formula; case; theory; remark; infrared intensity (per cell, field normal to the surface) [km/mol]
hydroxylated α-Al2O3(0001), with 15.3 bridging OH per nm²; "band of the bend of OH bonded to two Al (the highest in wavenumber of 3 such; one mode per cell) at the reacting site after the step O-H* + Hf(OMe)4 → O-Hf(OMe)3* + MeOH, 1.4 nm² cell"; rev-vdW-DF2; "not checked against measurements; the product may have lower forms"; 1.5